Computed values

[r²SCAN+U] MgNiF4 in #109, temperature: 300 K: 50% quantile of the κL-weighted phonon frequency distribution for a 100 nm grain size = 118 cm^-1, 90% quantile of the κL-weighted phonon frequency distribution for a 100 nm grain size = 264 cm^-1